At the PBEsol level, Si: silicon with 3 C, 1 O and 1 H added, in charge state −1, structure f2b5e7 shows an energy difference ΔE with respect to the starting configuration of -1.17 eV.